{"formula": "heterobilayer of PtSSe over PtS2, stacked AbC BaC, with atomic planes Se, Pt, S from the bottom up in the upper layer", "case": "sites lettered from the bottom, anions in capitals, strained to a common lattice", "xc": "rev-vdW-DF2 with spin-orbit coupling", "remark": "not checked against measurements", "E_VBM − E_vac (top-side vacuum, k at 0.27 of Γ→K) [eV]": -6.289, "contribution of layer 1 from the bottom to the valence band maximum [%]": 22, "contribution of layer 2 from the bottom to the valence band maximum [%]": 78, "CB minimum w.r.t. the vacuum above the top surface (k at 0.50 of Γ→M) [eV]": -5.494, "layer-projected weight of the conduction band minimum (CBM) on layer 1 from the bottom [%]": 78, "layer-projected weight of the conduction band minimum (CBM) on layer 2 from the bottom [%]": 22}
{"formula": "single Hf atom on suspended single-layer GaSe with one V_Se in the top face", "case": "at its deepest site", "xc": "r2SCAN+rVV10", "remark": "a lower state that displaces an atom of the sheet isn't counted", "vertical displacement from the sheet midplane, upward positive [Å]": 0.38, "QTAIM charge of Hf [e]": 1.40, "Hirshfeld-partitioned spin magnetization on Hf [μ_B]": 0.00, "net spin moment [μ_B]": 0.0, "shortest Hf–Ga interatomic distance [Å]": 2.50, "shortest Hf–Se interatomic distance [Å]": 2.94}
{"formula": "surface reaction Ti(CH3)Cl2_ads → Ti(CH3)Cl_ads + Cl_ads on Ti5Si3(0001), Si/Ti termination", "xc": "harmonic transition-state theory on r2SCAN+rVV10//rev-vdW-DF2", "remark": "the same calculation in rev-vdW-DF2 missed its lab check on barriers; run without spin, with rev-vdW-DF2's change with spin added; the program warned about an electronic state", "lg(k_fwd/s⁻¹) at 200 °C": 8.0, "lg(k_fwd/s⁻¹) at 300 °C": 8.8, "lg(k_fwd/s⁻¹) at 400 °C": 9.4, "lg(k_rev/s⁻¹) at 300 °C, site-normalised, unit coverages": 4.4}
{"formula": "polar orthorhombic HfO2", "sg": "Pca2_1", "case": "Mg dopant on a Hf site, charge -1, spin 1/2, about C1 symmetry, nucleus: O with 2 Hf at 1.99 to 2.07 Å and 1 Mg at 2.15 Å, 2.67 Å from the atom with the most spin", "xc": "DD-PBE0 on HSE06 geometries", "remark": "this charge is never the stable one; the electron may be partly the host's own", "¹⁷O Fermi contact term [MHz]": -5.99, "anisotropic ¹⁷O hyperfine coupling constant b (A∥ = a + 2b) [MHz]": -7.16, "nuclear quadrupole coupling constant of ¹⁷O [MHz]": -0.99, "∫(ρ↑ − ρ↓) dV over the atom's Voronoi cell [electrons]": 0.040}
{"formula": "oxygen vacancy in amorphous In–Ga–Zn–O (In:Ga:Zn = 5:1:3)", "case": "mean over 4 sites with 3 In + 1 Zn around the O site", "xc": "HSE06 hybrid DFT", "remark": "a learned potential made the glass; not checked against measurements; the RPA puts such levels lower in energy; leaves out sites that trap nothing; some of its traps are shallow in r2SCAN, and may ionise in a larger cell", "(2+/0) charge transition level below the CBM [eV]": -0.44, "(+2/0) charge transition level below the conduction band minimum, after any downhill hop in each charge state [eV]": -0.65}
{"formula": "S at a regular As–As bond near the interface of Al2O3 on In0.5Ga0.5As(001) with an As-terminated surface", "case": "1.2 Å into the In0.5Ga0.5As from interface 1, the upper As-terminated (001) face of In0.5Ga0.5As against Al2O3", "xc": "HSE06 hybrid DFT", "remark": "one site in one model; the passivant doesn't stay bonded at the defect; includes a wider rearrangement of the stack; this method missed its lab check", "defect transition level (+1/0) above EV of In0.5Ga0.5As [eV]": 0.17}
{"formula": "HfB2", "sg": "P6/mmm", "case": "Zr migration by the vacancy mechanism, on Hf's site, paired with a vacancy of Hf", "xc": "r2SCAN meta-GGA", "Bader charge on Zr in the most stable configuration [e]": 1.65, "magnetic moment of Zr in the lowest-energy state [μ_B]": 0, "relaxation volume Ω_rel of the lowest-energy state [Å³]": -1.9, "shortest Zr-B distance in the lowest-energy state [Å]": 2.52, "shortest Zr-Hf distance in the lowest-energy state [Å]": 3.14}
{"formula": "clean amorphous Al2O3 surface", "case": "O atom (bonded to H and C, and to Al of the surface) of intact adsorbed EtOH, coverage 0.90 per nm²", "xc": "PBEsol ΔSCF on r2SCAN+rVV10 geometries", "remark": "one small patch, and a learned potential made the glass; at best metastable, as a reacted form is lower", "EB(O 1s) (adsorbate-free surface E_vac = 0, calibrated to one experimental line) [eV]": 540.48, "XPS chemical shift of O 1s from the substrate component [eV]": 3.59}
{"formula": "2H-MoTe2 (P63/mmc) with F on 6.25% of the Te sites (1.6×10²¹ cm⁻³)", "case": "bulk layered crystal, periodic array of neutral dopants, at the undoped r2SCAN+rVV10 lattice, site symmetry 3m, no spin-orbit coupling", "xc": "HSE06 on r2SCAN+rVV10 geometries", "remark": "not checked against measurements; another form is close in energy, and other methods may prefer it", "theoretical lowest majority-spin in-gap impurity band centre, E − E_VBM [eV]": 0.39, "theoretical bottom of the lowest-lying majority-spin impurity band within the bandgap, relative to the VBM [eV]": 0.01, "theoretical upper band edge of the lowest majority-channel dopant band within the bandgap, referenced to the VBM [eV]": 1.07, "occupancy of the lowest majority-spin impurity band in the band gap [%]": 78, "fluorine share of the lowest majority-spin impurity-derived band in the band gap [%]": 1, "share of the lowest majority-spin impurity band in the gap residing on F's neighboring atoms [%]": 67}
{"formula": "β-Ga2O3", "sg": "C2/m", "case": "Ga monovacancy adjacent to an interstitial H atom, on the Ga site with 4 O neighbours at a mean 1.84 Å, net spin 1 μB at charge -1 and 0 μB at charge -2, in a metastable form at charge -1", "xc": "r2SCAN meta-GGA", "remark": "from an extrapolated curve; such values missed their lab check", "E_rel (q = -1, from the q = -2 geometry) [eV]": 0.61, "dimensionless Huang–Rhys coupling constant S for the defect relaxing in charge state -1 from its charge -2 geometry": 14}
{"formula": "amorphous Si2N2O", "case": "reaction Si-O + CH3OH → Si-OCH3 + H-O of one molecule with one Si-O bond, at one 1.64 Å bond picked as typical, with the attacked Si bonded to 1 O and 3 N, and the leaving O to 2 Si at an angle of 128° to the bond, before the molecule comes", "xc": "r2SCAN+rVV10", "remark": "a learned potential made the glass", "Bader charge on the attacked Si atom [e]": 3.13, "atoms-in-molecules (AIM) net charge of the leaving oxygen [e]": -1.64}
{"formula": "bare Co(0001)", "case": "ordered monolayer of the alkyne C12H5F17 (R-C≡CH → RCC* + ½ H2, R = 1H,1H,2H,2H-perfluorodecyl), 2.72 molecules per nm², 1 per cell", "xc": "r2SCAN+rVV10 on rev-vdW-DF2 geometries", "remark": "not checked against measurements", "average reaction energy per adsorbate (uncoated surface and gas as reference, negative = favourable) [eV]": -2.86, "bare-substrate work function [eV]": 5.11}
{"formula": "ZnO", "sg": "P63mc", "case": "Na on Zn's site at the perfect basal screw dislocation, Burgers vector 1/3⟨11-20⟩, line along ⟨11-20⟩, core structure: shuffle set, in the middle of a six-membered ring, one defect per 12.9 Å of line", "xc": "dielectric-dependent r2SCAN hybrid on r2SCAN geometries", "remark": "the same calculation in r2SCAN missed its lab check in Si", "binding energy to the dislocation in charge state -1 (positive = attractive) [eV]": 0.64}
{"formula": "3C-SiC:In (F-43m, [In] = 1.8×10²¹ cm⁻³, 3.7% of C sites)", "case": "periodic array of neutral dopants, at the undoped r2SCAN lattice, no spin-orbit coupling", "xc": "HSE06 on r2SCAN geometries", "remark": "not checked against measurements; dopant states pin the Fermi level, so the carrier count is an estimate", "theoretical mean energy of the second-lowest majority-spin In p level in the gap (above the valence band edge) [eV]": 1.91, "theoretical bottom of the second-lowest majority-spin In p level in the gap (above the valence band edge) [eV]": 1.72}
{"formula": "In diffusion along the Rh(111)/Ti-terminated TiN(111) coincidence interface", "case": "matched at 16:13 surface cells, rotated by 13.9°, TiN strained by -0.4% and -0.4%", "xc": "RPBE", "remark": "the same calculation in r2SCAN missed its lab check; an idealized interface", "ΔE_sub of In relative to the most stable In state there [eV]": 0.00}
{"formula": "N DB with three Ga back bonds near the Si3N4/Al0.25Ga0.75N interfaces on the polar faces", "case": "0.9 Å into the Al0.25Ga0.75N from interface 2, the N face, (000-1), of Al0.25Ga0.75N against Si3N4, total charge 0, reaction: N• + H2 → N-H + H", "xc": "HSE06 hybrid DFT", "remark": "one path at one site in one model; not checked against measurements", "reaction energy at infinite separation of reactants and products [eV]": -0.20}
{"formula": "GaN(0001), with NH2 on three in four of the top Ga atoms and NH3 on the rest", "case": "O atom (in CHO2, which has no bond to the surface; bonded to C; accepting 2 H bonds from N; one of 2 alike) of reacted HCOOH (split into CHO2 (with no bond to the surface) and H (on N)), coverage 0.95 per nm²", "xc": "r2SCAN+rVV10", "remark": "the slab has an unscreened polarization field; other products may be lower", "O-C bond distance [Å]": 1.24, "shortest d(H···A) of the accepted N–H···A hydrogen bonds [Å]": 1.99, "vertical distance above the highest heavy atom of the adsorbate-free surface [Å]": 2.3}
{"formula": "NH2NH adsorbed on the Mo(110) surface with 2.3 preadsorbed acetylacetonate ligands per nm²", "case": "1.75 nm² cell, acac: acetylacetonate", "xc": "RPBE//rev-vdW-DF2", "remark": "the same calculation in rev-vdW-DF2 missed its lab check on clean surfaces; the layer has a lower arrangement that the search missed; the clean surface's cell may differ in width", "shift in adsorption energy vs. the clean surface (positive if weaker) [eV]": 0.62}
{"formula": "α-quartz GeO2", "sg": "P3121", "case": "Hf on Ge's site next to N on O's site, charge +1, spin 1, about C1 symmetry, nucleus: Hf with 4 O at 1.90 to 2.27 Å and 1 N at 2.35 Å, part of the defect, 2.35 Å from the atom with the most spin", "xc": "PBEsol on HSE06 geometries", "∫(ρ↑ − ρ↓) dV over the atom's Voronoi cell [electrons]": -0.018}
{"formula": "the reaction Mo(C6H6)2(g) + 8 SiHCl3(g) → MoSi2(s) + 2 C6H6(g) + 6 SiCl4(g) + 4 H2(g)", "xc": "CCSD(T) with measured sublimation enthalpies and rev-vdW-DF2's formation energy of the solid", "ΔrH(298 K) [eV]": -3.31}
{"formula": "additional Ar atom in a-Ti35Si22N43", "case": "in one cell, at the highest saddle of the easiest endless path, with nearby atoms Ti 2.49, N 2.51, Ti 2.52, N 2.56, Si 2.56, Si 2.63, N 2.68, N 2.68, N 2.78, Ti 3.00 Å away", "xc": "r2SCAN meta-GGA", "remark": "a learned potential made the glass; no mode is imaginary here, as the unstable one also moves the host", "vibrational frequency ν_min of Ar (lowest of 3 modes, fixed host) [1/cm]": 185, "median of the three argon vibration frequencies in the frozen-host approximation [1/cm]": 281, "vibration frequency of the stiffest of the three argon modes in a static host [1/cm]": 328}
{"formula": "clean InP(110) slab", "case": "band of the symmetric Si-C stretch of CH3 bonded to Si (one mode per cell) at the reacting site after the step SiMe3(NMe2) → SiMe3* + NMe2*, 1.5 nm² cell", "xc": "DFT (PBEsol)", "remark": "not checked against measurements; the product may have lower forms; rough, from few k-points", "IIR per cell (in-plane, x + y) [km/mol]": 36}
{"formula": "ordered Mg0.5Zn0.5O", "sg": "Pmc2_1", "case": "Sn dopant on a Mg site, an ordered alloy", "xc": "r2SCAN with HSE06 band edges", "remark": "an unsure finite-size correction; a charge may not be stable", "no-phonon line energy for hole trapping by the defect in charge state +1 [eV]": 2.71, "lattice relaxation energy for hole capture by the +1 charge state [eV]": 0.71, "⟨ħω⟩ (h⁺ capture, initial q = +1) [meV]": 68, "Huang–Rhys factor S (lower bound, hole capture, q = +1)": 10.5, "classical nonradiative hole-trapping barrier (defect charge +1 before capture) [eV]": 1.40, "emission bandwidth at 300 K for hole capture by a center of charge +1 [eV]": 0.56}
{"formula": "gaseous GeH2Et2", "case": "name: diethylgermane", "xc": "binary-encounter-Bethe (BEB) theory on G0W0 levels//ωB97X-D3(BJ)", "remark": "this method missed its lab check", "maximum total EI cross section [Å²]": 16.7}
{"formula": "HfO2/SiO2/Si0.75Ge0.25(001) (channel strained to Si)", "case": "Si vacancy with added 2 H (charge -1; spin moment 1 μB; 2.5 Å into the Si0.75Ge0.25 from the Si0.75Ge0.25/SiO2 interface at the channel's upper face; nearest its centre are H at 0.9 Å, H at 0.9 Å and Si at 2.3 Å) in a stack", "xc": "PBEsol on HSE06 geometries", "remark": "atoms' shifts narrowly missed their lab check; one small model of the interface; the alloy is an ordered stand-in", "initial-state Si 2p binding energy shift due to the defect, for a single atom 3.8 Å from the defect centre [eV]": -0.24, "initial-state Ge 2p binding energy shift due to the defect, for a single atom 3.8 Å from the defect centre [eV]": -0.19, "initial-state Si 2p binding energy shift due to the defect, for a single atom 3.9 Å from the defect centre [eV]": -0.19, "initial-state Ge 2p binding energy shift due to the defect, for a single atom 3.9 Å from the defect centre [eV]": -0.21, "initial-state Si 2p binding energy shift due to the defect, for a single atom 4.0 Å from the defect centre [eV]": -0.33, "initial-state O 1s binding energy shift due to the defect, for a single atom 4.2 Å from the defect centre [eV]": -0.10}
{"formula": "interstitial phosphorus just below the Si/Ti-terminated (210) surface of TiSi", "case": "axes b < c < a, 1.0 P atoms/nm², most stable site up to 2.15 Å deep", "xc": "rev-vdW-DF2", "remark": "this method missed its lab check on pure metals; metastable, as a structure with a displaced host atom lies over 1 eV lower", "energy change on absorbing one phosphorus atom from PH3 gas, leaving 3/2 H2 in the gas phase (negative if energy is released) [eV]": 1.60, "energy with respect to surface-adsorbed P [eV]": 2.70}
{"formula": "aqueous cleavage of the Al-O bond of [Al(OH)3-OSi(OH)3]⁻ (a cluster model of a silicate of Al) by H2O2 (keeping its O-O bond)", "case": "3 further explicit waters, etchant at 1 mol/L, a path on which the metal first binds the new group", "xc": "ωB97M-V/C-PCM//B3LYP-D4", "remark": "this method missed its lab check; the metal has fewer neighbors than in many solids, so may react far more easily than its film; the metal may hold too few waters; ωB97M-V's barriers on metals are below measured ones; forms with a further bridge, which can be much lower, were left out", "ΔG‡ at 25 °C (maximum rise in G from the reactants or any prior minimum) [kJ/mol]": 73.8, "log10 of the Eyring rate constant per bond (s⁻¹) at 25 °C and 1 M etchant": -0.1}
{"formula": "clean GaP(110)", "case": "etch step *PH2 + *PH → *P + PH3(g) (PH3 forming from PH2 and a neighbouring PH; once the site has reacted with 3 HCl), 1.25 nm² cell", "xc": "rev-vdW-DF2//r2SCAN+rVV10", "remark": "not checked against measurements; a better way to the gas may need less; the initial surface may have a lower form", "overall activation energy (maximum energy rise from any state to any later state, desorption included) [eV]": 1.98}
{"formula": "Sb-doped 2H-MoS2 (P63/mmc, 6.25% of S sites substituted, 2.3×10²¹ cm⁻³)", "case": "bulk layered crystal, periodic array of neutral dopants, at the undoped r2SCAN+rVV10 lattice, no spin-orbit coupling", "xc": "TASK on r2SCAN+rVV10 geometries", "remark": "not checked against measurements; its carriers are neither clearly free nor bound", "total magnetization per dopant atom [μ_B]": 0.77, "site-projected magnetic moment of Sb [μ_B]": 0.18, "magnetic moment μNN on the neighbors of Sb [μ_B]": 0.24}
{"formula": "rutile SnO2", "sg": "P4_2/mnm", "case": "Zn dopant on a Sn site adjacent to an interstitial H atom, charge 0, spin 1/2, about C1 symmetry, nucleus: Sn with 6 O at 2.05 to 2.08 Å, 4.8 Å from the atom with the most spin", "xc": "DD-PBE0 on HSE06 geometries", "remark": "the isotropic part lacks core polarization", "isotropic component of the tin-119 hyperfine tensor [MHz]": 12.2, "axial component b of the tin-119 hyperfine tensor (A∥ = A_iso + 2b) [MHz]": -0.84}
{"formula": "C", "sg": "Fd-3m", "case": "substitutional Mg adjacent to substitutional O, charge +2, spin 1, about C3v symmetry, nucleus: C with 4 C at 1.53 to 1.54 Å, 3.71 Å from the atom with the most spin, mean of 6 alike", "xc": "DD-PBE0 on HSE06 geometries", "¹³C isotropic hyperfine parameter a_iso [MHz]": 2.35, "axial component b of the carbon-13 hyperfine tensor (A∥ = a + 2b) [MHz]": 0.84, "∫(ρ↑ − ρ↓) dV over the atom's Voronoi cell [electrons]": 0.010}
{"formula": "a bilayer of GaSe-type Ga2SSe (Se-Ga-Ga-S from the bottom) on GaSe-type Ga2SSe (S-Ga-Ga-Se from the bottom) in AbbA BccB stacking", "case": "sites lettered from the bottom, anions in capitals", "xc": "DFT-LDA", "remark": "not checked against measurements", "vertical distance between the nearest atomic planes of adjacent layers [Å]": 3.138, "out-of-plane potential difference (top minus bottom, in vacuum) [mV]": -28.7, "ω_shear (rigid layers) [1/cm]": 14.5, "interlayer breathing frequency ωLB in the rigid-layer model [1/cm]": 26.8, "change in average atomic-site electrostatic potential from the bottom layer to the top layer [mV]": -29.2}